Within r2SCAN, tetragonal HfO₂ is found to have an energy relative to the P21/c structure of 48.00 meV/atom.